{"formula": "AlB2-type TiB2", "sg": "P6/mmm", "xc": "PBEsol", "E_f [eV per atom]": -1.12, "observed": "formation enthalpy = -70 kcal/mol (298 K)"}
{"formula": "Al3PSb2", "sg": "P3m1", "xc": "PET-OMat-S (machine-learned potential)", "E_f [eV per atom]": -0.23}
{"formula": "zirconium vanadium silicide (Zr10V3Si)", "sg": "P6_3/mmc", "xc": "PBE", "E_f [eV per atom]": -0.05}
{"formula": "Ge2S3Se", "case": "sheet", "xc": "r2SCAN", "E_f [eV per atom]": -0.22}
{"formula": "CoRu2Si6", "sg": "P-3m1", "xc": "PBE", "E_f [eV per atom]": -0.33}
{"formula": "zinc metasilicate", "sg": "Imm2", "case": "relaxed from the Cm phase", "xc": "MACE-MPA-0 (machine-learned potential)", "E_f [eV per atom]": -2.20, "observed": "ZnSiO3 (phase not stated): formation enthalpy = -294.6 kcal/mol (298 K)"}
{"formula": "Ba2ZrTiO6", "sg": "P4mm", "xc": "r2SCAN", "E_f [eV per atom]": -3.55}
{"formula": "TiSiC2", "sg": "P3m1", "xc": "PBEsol", "E_f [eV per atom]": -0.11}
{"formula": "sodium lanthanum titanium oxide (Na2La2Ti3O10)", "sg": "I4/mmm", "xc": "SevenNet-l3i5+D3(BJ) (machine-learned potential)", "E_f [eV per atom]": -3.09}
{"formula": "In4NPAs2", "sg": "Cm", "xc": "PBEsol", "E_f [eV per atom]": -0.02}
{"formula": "zinc tin oxide (ZnSnO2)", "sg": "P4/nmm", "xc": "PBE", "E_f [eV per atom]": -1.19}
{"formula": "KSb2NbO6", "sg": "P4mm", "xc": "PBE+D3(BJ)", "E_f [eV per atom]": -1.74}
{"formula": "In6N5P", "sg": "Cm", "xc": "SevenNet-0 (machine-learned potential)", "E_f [eV per atom]": 0.11}
{"formula": "zinc indium aluminum oxide (Zn3InAlO6)", "sg": "R3m", "xc": "r2SCAN", "remark": "doubtful: it includes the strain energy of another functional's geometry", "E_f [eV per atom]": -1.84}
{"formula": "YNbC2", "sg": "R-3m", "xc": "PBE", "E_f [eV per atom]": -0.50}
{"formula": "Cd4CBr4", "sg": "I4/mmm", "xc": "PBE", "E_f [eV per atom]": -0.11}
{"formula": "InBP2", "sg": "R3", "xc": "LDA", "E_f [eV per atom]": 0.25}
{"formula": "platinum telluride (PtTe)", "sg": "Fm-3m", "xc": "optB86b-vdW", "remark": "doubtful: it includes the strain energy of another functional's geometry", "E_f [eV per atom]": -0.16}
{"formula": "barium strontium zirconium oxide (BaSrZr2O6)", "sg": "P4/mmm", "xc": "SevenNet-l3i5 (machine-learned potential)", "E_f [eV per atom]": -3.21}
{"formula": "sodium vanadium oxide (NaVO2)", "sg": "C2/m", "xc": "PBEsol", "E_f [eV per atom]": -2.15}
{"formula": "Hf2CTe2", "sg": "I4/mmm", "xc": "MACE-MPA-0 (machine-learned potential)", "remark": "doubtful: it includes the strain energy of another functional's geometry", "E_f [eV per atom]": -0.56}
{"formula": "GdMn4Al8 intermetallic", "sg": "I4/mmm", "xc": "PBE+U", "E_f [eV per atom]": -0.34}
{"formula": "Ag2KPS4", "sg": "I-42m", "xc": "LDA", "E_f [eV per atom]": -0.61}
{"formula": "MgPbAl4O8", "sg": "F-43m", "xc": "LDA", "remark": "doubtful: it includes the strain energy of another functional's geometry", "E_f [eV per atom]": -2.87}